SiMe3Cl adsorbed on α-cristobalite SiO2(101) with 4.9 F per nm², coverage 0.61 per nm², intact
functional: HSE06-D3//r2SCAN+rVV10
remark: not checked against measurements
adsorption energy E_ads (negative = exothermic): -0.48 eV